{"formula": "rhombohedral LAO", "sg": "R-3c", "case": "H_i-Ca_La, global-minimum configuration found for each charge state", "xc": "HSE06", "remark": "rough, as the host's stress is far from linear; not checked against measurements", "dε(+1/0)/dP, referenced to the VBM [meV/GPa]": -5, "linear pressure coefficient of E_CBM − ε(+1/0) [meV/GPa]": -4}
{"formula": "α-quartz silicon dioxide", "case": "V_Si-S_O, global-minimum configuration found for each charge state", "xc": "DD-r2SCAN", "remark": "depends on the cell's size; not checked against measurements", "dε(+2/0)/dP, referenced to the VBM [meV/GPa]": -34, "linear pressure coefficient of E_CBM − ε(+2/0) [meV/GPa]": 163}